Simulation summary

Within r²SCAN+rVV10, the reaction Se-Se + HF → Se-F + H-Se of one molecule with one Se-Se bond in a-GeSe₂ (at one 2.36 Å bond picked as typical, with the attacked Se bonded to 1 Se and 1 Ge, and the leaving Se to 1 Ge and 1 Se at an angle of 98° to the bond, in the product) (remark: a learned potential made the glass; the attacked bond doesn't fully break) is found to have a r(Se_attacked···Se_leaving) of 2.66 Å, a distance between the attacked Se and the F of the molecule of 1.91 Å, an internuclear distance r from the transferred H to the F of the attacking molecule of 4.88 Å and a distance between the leaving-group selenium and the transferring hydrogen of 1.49 Å.